Computed values

r²SCAN gives C-type gadolinium oxide (at 600 K) a cubic force at classical thermal amplitudes (% of harmonic) of 21, a four-phonon percentage of the total scattering rate of heat-carrying phonons of 5 and a coherences' conductivity κC as a percentage of total lattice thermal conductivity of 17.
r2SCAN+U predicts that Cr₃FeZn₂O₈ in R3̄m (at 300 K) has a cubic force at classical thermal amplitudes (% of harmonic) of 15, a four-phonon percentage of the total scattering rate of heat-carrying phonons of 5 and a coherences' conductivity κC as a percentage of total lattice thermal conductivity of 1.
r²SCAN gives BiCaO₃ in R3 (at 300 K) a cubic force at classical thermal amplitudes (% of harmonic) of 17, a four-phonon percentage of the total scattering rate of heat-carrying phonons of 6 and a coherences' conductivity κC as a percentage of total lattice thermal conductivity of 12.
r²SCAN predicts that MoSI in F-43m (at 600 K) has a cubic force at classical thermal amplitudes (% of harmonic) of 18, a four-phonon percentage of the total scattering rate of heat-carrying phonons of 6 and a coherences' conductivity κC as a percentage of total lattice thermal conductivity of 5.
r²SCAN predicts that Pd₃Sr₂O₈ in C2/m (at 300 K) has a cubic force at classical thermal amplitudes (% of harmonic) of 14, a four-phonon percentage of the total scattering rate of heat-carrying phonons of 3 and a coherences' conductivity κC as a percentage of total lattice thermal conductivity of 1.
r2SCAN+U predicts that LiCoF4 in P21/c (at 300 K) has a cubic force at classical thermal amplitudes (% of harmonic) of 21, a four-phonon percentage of the total scattering rate of heat-carrying phonons of 13 and a coherences' conductivity κC as a percentage of total lattice thermal conductivity of 14.
r²SCAN gives Mg2Pd3O8 in C2/m (at 600 K) a cubic force at classical thermal amplitudes (% of harmonic) of 20, a four-phonon percentage of the total scattering rate of heat-carrying phonons of 7 and a coherences' conductivity κC as a percentage of total lattice thermal conductivity of 3.
r²SCAN gives YScV2O8 in I-4m2 (at 300 K) a cubic force at classical thermal amplitudes (% of harmonic) of 14, a four-phonon percentage of the total scattering rate of heat-carrying phonons of 15 and a coherences' conductivity κC as a percentage of total lattice thermal conductivity of 24.
r2SCAN+U predicts that Ca2Mo3O8 in P63mc (at 300 K) has a cubic force at classical thermal amplitudes (% of harmonic) of 16, a four-phonon percentage of the total scattering rate of heat-carrying phonons of 6 and a coherences' conductivity κC as a percentage of total lattice thermal conductivity of 7.
r2SCAN+U gives TaFeLaCaO₆ in Pc (at 300 K) a cubic force at classical thermal amplitudes (% of harmonic) of 15, a four-phonon percentage of the total scattering rate of heat-carrying phonons of 6 and a coherences' conductivity κC as a percentage of total lattice thermal conductivity of 18.
r2SCAN+rVV10 gives GdBaCl₅ in C2/c (at 300 K) a cubic force at classical thermal amplitudes (% of harmonic) of 19, a four-phonon percentage of the total scattering rate of heat-carrying phonons of 20 and a coherences' conductivity κC as a percentage of total lattice thermal conductivity of 28.
r2SCAN+rVV10 gives Nb₂MnS₆ in C2/m (at 300 K) a cubic force at classical thermal amplitudes (% of harmonic) of 15, a four-phonon percentage of the total scattering rate of heat-carrying phonons of 4 and a coherences' conductivity κC as a percentage of total lattice thermal conductivity of 1.
r²SCAN gives SnGe7 in P-43m (at 300 K) a cubic force at classical thermal amplitudes (% of harmonic) of 15, a four-phonon percentage of the total scattering rate of heat-carrying phonons of 8 and a coherences' conductivity κC as a percentage of total lattice thermal conductivity of 0.00.
r²SCAN predicts that GaAl3O6 in P-1 (at 300 K) has a cubic force at classical thermal amplitudes (% of harmonic) of 12, a four-phonon percentage of the total scattering rate of heat-carrying phonons of 3 and a coherences' conductivity κC as a percentage of total lattice thermal conductivity of 3.
r2SCAN+U predicts that Mn₃Mg₈O₁₁ in R3̄m (at 600 K) has a cubic force at classical thermal amplitudes (% of harmonic) of 19 and a four-phonon percentage of the total scattering rate of heat-carrying phonons of 17.
r2SCAN+rVV10 gives NiNb₂Se₂S₄ in C2/m (at 300 K) a cubic force at classical thermal amplitudes (% of harmonic) of 15, a four-phonon percentage of the total scattering rate of heat-carrying phonons of 4 and a coherences' conductivity κC as a percentage of total lattice thermal conductivity of 0.00.
r²SCAN gives ScVO4 in Cmcm (at 600 K) a cubic force at classical thermal amplitudes (% of harmonic) of 20, a four-phonon percentage of the total scattering rate of heat-carrying phonons of 14 and a coherences' conductivity κC as a percentage of total lattice thermal conductivity of 10.
r²SCAN predicts that Ca3GaN3 in Cmcm (at 300 K) has a cubic force at classical thermal amplitudes (% of harmonic) of 16, a four-phonon percentage of the total scattering rate of heat-carrying phonons of 7 and a coherences' conductivity κC as a percentage of total lattice thermal conductivity of 7.
r²SCAN predicts that Cd₂K₂O₃ in P2₁/c (at 300 K) has a cubic force at classical thermal amplitudes (% of harmonic) of 27, a four-phonon percentage of the total scattering rate of heat-carrying phonons of 29 and a coherences' conductivity κC as a percentage of total lattice thermal conductivity of 37.
r²SCAN predicts that ordered Ga₀.₂₅Al₁.₇₅O₃ in R3̄ (at 600 K) has a cubic force at classical thermal amplitudes (% of harmonic) of 15 and a four-phonon percentage of the total scattering rate of heat-carrying phonons of 5.
r2SCAN+rVV10 gives In2TeS4 in I4/m (at 600 K) a cubic force at classical thermal amplitudes (% of harmonic) of 25, a four-phonon percentage of the total scattering rate of heat-carrying phonons of 17 and a coherences' conductivity κC as a percentage of total lattice thermal conductivity of 9.
r2SCAN+rVV10 predicts that YbOCl in R-3m (at 600 K) has a cubic force at classical thermal amplitudes (% of harmonic) of 22, a four-phonon percentage of the total scattering rate of heat-carrying phonons of 8 and a coherences' conductivity κC as a percentage of total lattice thermal conductivity of 2.
r2SCAN+rVV10 predicts that YAsS₃ in Ama2 (at 300 K) has a cubic force at classical thermal amplitudes (% of harmonic) of 19, a four-phonon percentage of the total scattering rate of heat-carrying phonons of 16 and a coherences' conductivity κC as a percentage of total lattice thermal conductivity of 15.
r²SCAN gives MgTe₂O₅ in Pbcn (at 600 K) a cubic force at classical thermal amplitudes (% of harmonic) of 22, a four-phonon percentage of the total scattering rate of heat-carrying phonons of 14 and a coherences' conductivity κC as a percentage of total lattice thermal conductivity of 37.